1. orthorhombic TiVO3 (Pnma): PBE energy of formation -2.44 eV/atom
2. tetragonal BaAg2Se2 (I4/mmm): HSEsol volume 24.1 Å³/atom